Simulation summary

At the r²SCAN level, the (110) surface of Ir2GaAl (Fm-3m) shows a surface energy of 1.50 J/m².

According to r²SCAN+rVV10, a (101)-oriented surface of Al2GaV (I4/mmm, no. 139) has a vacuum work function of 4.55 eV.

At the r²SCAN+rVV10 level, AcSr4AsSe4 (P4/nmm, no. 129) shows a net spin moment of 0.00 Bohr magnetons per atom.

At the r²SCAN+rVV10 level, Zn11SnTe8Se4 (P1) shows a bulk elastic modulus of 49 GPa.